DFT results

## Tl2NpTa3O12 (#166)
r²SCAN results
calculated lowest direct bandgap including spin-orbit interaction: 0.75 eV

## Sc3In3TiSe8 (R-3m)
r2SCAN+rVV10 results
mean Bader atomic volume of scandium: 10.8 Å3
mean Bader atomic volume of indium: 26.4 Å3
mean Bader atomic volume of titanium: 10.1 Å3
mean Bader atomic volume of selenium: 31.7 Å3